First-principles data

We ran r2SCAN on W at the coincidence interface of Ir(111) with N-terminated wurtzite AlN(000-1) (one solute atom per 0.77 nm², matched at 4:3 surface cells, rotated by 30°, AlN strained by 1% and 1%) (remark: not checked against measurements; an idealized interface, with no sites tried inside the AlN; the fracture surfaces are metastable) and found that its surface segregation energy E_seg^surf relative to substitution in bulk Ir, solute on the Ir fracture surface (negative if bound) is -0.23 eV.
We ran r2SCAN on In solute at the Σ5(210)[001] STGB in fcc Ir (one solute atom per 0.83 nm²) (remark: not checked against measurements; the fracture surfaces are metastable) and found that its surface segregation energy from a substitutional site in bulk Ir, solute at its most stable site on either fracture surface (negative if bound) is -2.80 eV.